DFT results

SnCl4 adsorbed on Si(100)-(2×1), with one Cl on each dimer atom, coverage 0.85 per nm², intact
functional: r2SCAN+rVV10
shortest nonbonded distance from adsorbate Sn to surface Cl: 3.77 Å
largest change in Sn-Cl bond length on adsorption: 0.005 Å